First-principles data

amorphous InGaZnO_x (In/Ga/Zn molar ratio 4/2/3), O atom (bonded to 3 In and 1 Zn; 2.79 Å from the defect) at an O vacancy with one H 3.4 Å away (charge -1; as H on metal; the missing O was bonded to 1 In, 1 Ga and 2 Zn; the metals nearest to the vacant site are In at 1.4 Å, In at 2.1 Å, In at 2.1 Å, Zn at 3.0 Å and Ga at 3.4 Å) | LAK on r2SCAN geometries (remark: such values missed their lab check; a learned potential made the glass; metals trap two of the electrons, and in HSE06 such forms are almost never as stable as charge +1) | nuclear quadrupole coupling constant C_Q of ¹⁷O 3.55 MHz